Calculated properties

PET-MAD-S 1.6 (machine-learned potential) run on ZnCu₆Au₅ (space group Immm), substitutional gallium on the gold site (Ga_Au) (site 2 of 3), substituted fraction x = 1/15 finished: substitutional energy = -0.12 eV
DFT-r2SCAN run on Cu₁₃Pd₂ (space group P1̄), substitutional silver on the palladium site (Ag_Pd), substituted fraction x = 1/4 finished: substitutional energy = 0.78 eV